Calculated properties

With rev-vdW-DF2, we obtain for the reaction HfH(cyclo[CCHCHCHCH])(NH)Cl* → Hf(cyclo[CCHCHCHCH])(NH)Cl* + H* on Hf/N-terminated HfN(100) (remark: this method missed its lab check) an activation barrier relative to the adsorbed reactant of 0.63 eV. Calculations on Zr replacing Al (Zr_Al) in NbAl3 in I4/mmm (the lowest of the inequivalent sites, rich limits set by the pure elements or spontaneous vacancies, ignoring other compounds) with RPBE on r²SCAN geometries (remark: not checked against measurements) yield a solution energy of Zr under Nb-rich conditions, relative to bulk Zr of 0.31 eV and a solution energy of Zr under Al-rich conditions, relative to bulk Zr of 0.86 eV. Calculations on an O atom (bonded to H and C, and to Si of the surface; donating an H bond to F) of intact adsorbed MeOH on α-quartz SiO2(0001) with 9.7 F per nm² (coverage 0.70 per nm²) with PBEsol ΔSCF on r²SCAN+rVV10 geometries (remark: not checked against measurements) yield an O 1s core-level shift (CLS) with respect to O bonded to H and C in gas-phase MeOH of 1.06 eV. With HSE06, we obtain for interstitial hydrogen near the Si(001)/SiO2 interface (model 2) (1.1 Å into the Si from interface 1, bonded to 2 Si at charge +1, bonded to 1 Si at charge -1) (remark: one site in one model; its depth differs with its charge) a net spin magnetic moment in charge state -1 of 0.00 μB, a nearest-neighbour distance of the H atom (H–Si), q = -1 of 1.631 Å and an intrinsic atomic orbital (IAO) partial charge of H in charge state -1 of -0.23 e. With r2SCAN, we obtain for a complex of Ge replacing Zr and Ga replacing Zr (Ge_Zr–Ga_Zr) in m-ZrO2 (charge -3) a Bader charge on a single Zr atom at 3.1 Å from the defect centre of 2.66 e, an average Bader charge of 2 O atoms 3.1 Å from the defect center of -1.31 e, a Bader charge on a single O atom at 3.3 Å from the defect centre of -1.33 e, a Bader charge on a single O atom at 3.4 Å from the defect centre of -1.31 e, a Bader charge on a single O atom at 3.8 Å from the defect centre of -1.30 e and an average Bader charge of 2 O atoms 3.9 Å from the defect center of -1.33 e. With r2SCAN, we obtain for an O atom (bonded to 3 Ga; 2.83 Å from the defect) at an O vacancy holding two H (charge +2; as one H on metal and a hydroxyl; the missing O was bonded to 2 Ga and 1 Zn; nearest metals Ga at 1.7 Å, Zn at 2.0 Å, Ga at 2.5 Å, Zn at 2.9 Å and Ga at 3.1 Å) in amorphous GaZnO_x (Ga/Zn = 2/1) (remark: not checked against measurements; a learned potential made the glass; includes a lasting rearrangement of the glass; without the cell's charged background, about 0.2 eV higher per unit of positive charge; with the core hole its sign may differ) an initial-state oxygen 1s core-electron binding energy minus its mean value in the film without defects of 0.10 eV and a defect-induced initial-state shift in the O 1s binding energy of the same atom of 0.00 eV. Calculations on a surface Al atom (bonded to 8 Al, and to W of the adsorbate; 0.2 Å below the adsorbate-free surface's top heavy atom) beside the adsorbed product of the step WF6 → WF5* + F* on clean Al(111) (coverage 0.91 per nm²) with r²SCAN ΔSCF on r²SCAN+rVV10 geometries (remark: its lab check passed, but had no case like this; the product may have lower forms) yield an Al 2p3/2 core-level binding energy relative to EF (calibrated against one experimental peak) of 72.16 eV, an Al 2p3/2 relative binding energy (substrate line set to zero) of -0.49 eV, an initial-state contribution to the Al 2p3/2 core-level shift relative to the substrate peak of -0.55 eV and a screening component of the substrate-referenced aluminum 2p3/2 binding-energy shift of 0.06 eV. Calculations on the band of the N-C stretch of CH2 bonded to C and N (mixed with the C-C stretch of CH3 bonded to C; wag of NH2 bonded to Hf and Si; the lower in wavenumber of 2 such; one mode per cell) at the reacting site after the step N-H* + Hf(NEtMe)4 → N-Hf(NEtMe)3* + HNEtMe on (2×1)-reconstructed Si(100) surface with each dimer capped by one NH2 and one H and all NH2 on the same side of the row (1.2 nm² cell) with r²SCAN+rVV10 (remark: not checked against measurements; the product may have lower forms) yield an infrared intensity per cell for polarization perpendicular to the surface of 6.5 km/mol. With HSE06 on r²SCAN geometries, we obtain for Pmc21 MgZnO2 doped with 2.6×10^21 cm^-3 W on Zn sites (12.5% substitution) (ordered alloy, periodic array of neutral dopants, at the undoped r2SCAN lattice, site symmetry m, no spin-orbit coupling) (remark: not checked against measurements; the host is distorted throughout the cell; another form is close in energy, and other methods may prefer it) a calculated minimum filled-to-empty band gap E_gap of the doped material across the Brillouin-zone sampling points of 2.155 eV. Calculations on the reaction Ni(CH2CHCH2)(Cp)* → Ni(cyclo[CCHCHCHCH])(CH2CHCH2)* + H* on Al-terminated NiAl(100) with harmonic transition-state theory on rev-vdW-DF2 (remark: this method missed its lab check on barriers; an adsorbate's ring lies on the surface, and has nearly left its metal) yield a log10 of the reverse rate coefficient in s⁻¹ per surface site at 300 °C, for unit coverages of the reacting species of -2.1. Calculations on a complex of interstitial H and a Ga-site vacancy (H_i–V_Ga) in zincblende GaAs in F-43m (charge -2, C3v symmetry) with r2SCAN yield a d(H–As) at the defect (64-atom host supercell, 1 k-point) of 1.510 Å and a net μ_spin of 0 μB. Calculations on a free-standing (101) film of 6 cation layers cut from anatase (I41/amd) TiO2 (2×1 cell, bare, doped with 1 Ta for Ti and 1 N for O per 39 Å² cell, dopants in the outermost cation layer) with r²SCAN+rVV10 (remark: not checked against measurements) yield a mean doping-induced bond-vector change in cation layer 1 from the dopant-side face of 0.07 Å, a mean doping-induced bond-vector change in cation layer 2 from the dopant-side face of 0.05 Å, a mean doping-induced bond-vector change in cation layer 3 from the dopant-side face of 0.02 Å, a mean doping-induced bond-vector change in cation layer 4 from the dopant-side face of 0.01 Å, a mean doping-induced bond-vector change in cation layer 5 from the dopant-side face of 0.01 Å and a mean doping-induced bond-vector change in cation layer 6 from the dopant-side face of 0.00 Å.